Formula  Space group  Functional  Theoretical band gap [eV]
HfTeO5  C2/c  HSE06  4.04
Bi3Te2S2  C2/m  r2SCAN  0.00